DFT results

Task: estimate the PBEsol+D3(BJ) result for tetragonal ordered LuSe0.5S0.5 (space group #123) (remark: doubtful: it includes the strain energy of another functional's geometry).
Answer: energy of mixing from LuS and LuSe in the Fm-3m structure 29.59 meV/atom